DFT results

[optB88-vdW] monoclinic CsGaSe2 in C2/c, no. 15: volume per atom = 33.9 Å3/atom